Calculated properties

crystal  symmetry  method  net magnetic moment [μB per atom]
CaPtSi  P2_1/c, #14  r²SCAN  0.00
Bi6SrTe  P4/mmm, #123  r²SCAN  0.00
stephanite (Ag5S4Sb)  -  HSE06  0.00
orthorhombic AgCl2Cs  -  HSE06+D3  0.00
Cs2O4Os  Cmc2_1, #36  r²SCAN  0.00
HNaS  P6_3mc, #186  r²SCAN+rVV10  0.00
Na2NiF6  Fm-3m  r²SCAN+U  0.00
scheelite-type AgO4Tc  -  r²SCAN+rVV10  0.00